* VWB₄ in P-6m2: vdW-DF-C09 density of states within about 0.4 eV of the Fermi energy 0.301 states/eV per atom
* Ga2CO in P3m1: LDA density of states within about 0.2 eV of the Fermi energy 0.123 states/eV per atom
* GeC₅ in P3m1, +2.4% (0001) biaxial strain: GFN1-xTB (tight binding) (remark: doubtful) electron effective mass m* 0.64 mₑ
* ZnPbS2 in P4mm: rev-vdW-DF2 (remark: doubtful) density of states within about 0.2 eV of the Fermi energy 0.153 states/eV per atom
* Zr3Si3N8 in Imm2: HSE06 calculated electronic band gap 2.05 eV
* Ba₃TaPb₂O₉ in P4/mmm: PBE calculated electronic band gap 0.00 eV
* Ca2HfZrO6 in Fm-3m, at 3 GPa: LAK (remark: doubtful) reciprocal of the direction-averaged inverse hole effective mass 1.302 mₑ
* PbNaO₂ in P4/mmm: rSCAN density of states within about 0.2 eV of the Fermi energy 0.165 states/eV per atom, average Fermi velocity 8.209 10⁵ m/s